DFT results

crystal & space group & system & method & distance from the N atom to its nearest neighbour, As (charge 0) [Å] & distance from the N atom to its nearest neighbour, Al (charge -1) [Å] \\
\hline
ordered Ga0.875Al0.125As & F-43m, no. 216 & nitrogen in an interstitial position, atomically ordered alloy & DD-RSH-CAM & 1.80 & 1.82 \\